First-principles data

KVTeO6 (space group P-31c) | r²SCAN | net magnetization 0.00 μB/atom
SrMo2O7 (space group P-1) | r²SCAN | formation energy per atom -2.47 eV/atom
PbCu2O4 (space group I41/a), double counting: following, kelvin: 600 | r2SCAN+DMFT at 600 K, paramagnetic | max. long-lived local moment mz (DMFT, PM phase) 0.78 Bohr magnetons
Zn3WO6 (space group C2/c) | r2SCAN+rVV10 | net magnetization 0.00 μB/atom
Ta4PtZn2 (space group P6222), (20-23)-oriented surface | r²SCAN | surface formation energy 2.44 J/m^2
Mg2NiO3 (space group Immm), ion: O, by: vacancy, directions: 1 | a learned potential (on structures that it relaxed and DFT didn't) | activation energy for oxygen migration by the vacancy mechanism along the most favourable path, from a machine-learned interatomic potential 2.28 eV
Ni4ZnGa3Pb (space group P4/nmm), (001)-oriented surface, no spin | PBEsol | surface formation energy 0.42 J/m^2
Ba7Sr6Hg(O2)14 (space group P-1), (032) surface | r²SCAN | surface formation energy 0.34 J/m^2
Pt2SnTe3 (space group C2/m) | r²SCAN | net magnetization 0.00 μB/atom
LiBaMgInSe4 (space group I-4) | r²SCAN | density 4.49 g/cm^3 | signed distance to the hull of all other phases (positive above) 30 meV atom⁻¹ | E_coh 3.69 eV/atom
Y10HfN12 (space group I4/mmm) | r²SCAN | calculated energy gap 0.00 eV
Li2Au (space group Fm-3m) | r²SCAN | formation energy per atom -0.30 eV/atom
RhSn (space group P6/mmm), (10-10)-oriented surface | r²SCAN | surface formation energy 1.36 J/m^2
OsAlSb (space group Cmce), (221)-oriented surface | r2SCAN+rVV10 (remark: perhaps lowered by a distortion) | surface formation energy 1.07 J/m^2
RbK2Ta(O2)4 (space group I-42m) | G₀W₀@r2SCAN | calculated Eg (G0W0) 6.84 eV
Pt2ZnAl (space group P4/mmm), (101)-oriented surface | r2SCAN+rVV10 | WF 4.72 eV